Simulation summary

We ran r2SCAN on TaAg (P4/mmm) and found that its θ$_{D}$ from the mean sound velocity is 244.0 K.

When C$_{4}$H$_{9}$N (P2$_{1}$/c) ([100], [010] shear strain component = +6.75%) is calculated with PET-OMat-S+D3(BJ) (machine-learned potential), the strain energy E$_{s}$ is 0.804 meV atom⁻¹ and the shear stress component is 0.390 GPa.

We ran HSE06 on La$_{2}$ScAlO$_{6}$ (I4/m) and found that its calculated energy band gap is 4.95 eV.

We ran r2SCAN on CrPt$_{3}$ (Pmmn) (remark: not the ground state) and found that its calculated energy band gap is 0.00 eV.

We ran r2SCAN on Ba$_{2}$PtCuSb$_{2}$ (P$\bar{6}$m2) ((0001) in-plane biaxial strain of +1.5%) and found that its strain perpendicular to the (0001) plane is -1.008 %.

We ran MACE-MPA-0 (machine-learned potential) on TaCu (P4/nmm) and found that its heat of formation is 0.05 eV per atom.

When RhSn$_{2}$ (Cmce) (+2% (010) biaxial strain, out-of-plane dimension fixed) is calculated with SCAN, the electronic DOS in a window of about ±0.4 eV centered on the Fermi energy is 0.359 states/eV per atom.

We ran rVV10 on C$_{32}$H$_{30}$O$_{8}$S$_{2}$ (P$\bar{1}$) (remark: doubtful: the k-points may have missed a band edge, or a crossing of bands) and found that its electron effective mass is 4.13 m_e.